Calculated properties

gaseous PdCp2, name: bis(cyclopentadienyl)palladium
functional: B2GP-PLYP-D3(BJ)//ωB97X-D3(BJ)
remark: not checked against measurements; lacks the spin-orbit correction
anion vertical detachment energy (the anion is rearranged): 2.04 eV

gaseous Ru(MeCp)H, name: hydrido(methylcyclopentadienyl)ruthenium
functional: CCSD(T)//ωB97X-D3(BJ)
remark: not checked against measurements; a ground state's spin is unsure
anion vertical detachment energy: 0.71 eV

gaseous TaCl2(OH), name: dichloro(hydroxo)tantalum
functional: CCSD(T)//ωB97X-D3(BJ)
remark: not checked against measurements
anion vertical detachment energy (the anion is rearranged): 1.47 eV

gaseous Hf(CF3)(NMe2)3, name: tris(dimethylamido)(trifluoromethyl)hafnium
functional: PBE0-D3(BJ)//ωB97X-D3(BJ)
remark: not checked against measurements; the ion is at best metastable
anion vertical detachment energy: 1.08 eV

gaseous Mo(PMe3), name: (trimethylphosphine)molybdenum
functional: r2SCAN-D4//ωB97X-D3(BJ)
remark: not checked against measurements
anion vertical detachment energy (the anion is in loosely held pieces): 0.44 eV